{"formula": "incoming Si atom adsorbed on Ru(0001) with 11.8 O per nm² already on the surface", "case": "1.02 nm² cell", "xc": "optB88-vdW//rev-vdW-DF2", "remark": "the same calculation in rev-vdW-DF2 missed its lab check on clean surfaces", "ΔE_form (ref. SiH₄(g) and H₂(g)) [eV]": -0.03, "shift in adsorption energy vs. the clean surface (positive if weaker) [eV]": 1.11}
{"formula": "Al(N(CH3)3) adsorbed on Mo(110)", "xc": "optB88-vdW//rev-vdW-DF2", "remark": "the same calculation in rev-vdW-DF2 missed its lab check", "E_form using solid Al and CH₄, NH₃ and H₂ gases as references [eV]": 0.54}